Calculations on cleavage through a sheet of interstitial B in the (111) plane of Al (space group Fm-3m) (3.63 B per nm² or 1 per 4 primitive cells of the plane, neutral cell, cut between atomic planes 2.30 Å apart) with RPBE on rescaled r²SCAN geometries (remark: not checked against measurements) yield a change in relaxed cleavage energy per boron atom (energy of segregation from the crystal to the cleaved surface, negative means embrittlement) of -0.04 eV, a relative shift of the relaxed separation work from the pure-crystal value of -1.4 % and an ideal work of separation to form two relaxed surfaces of 1.492 J m-2.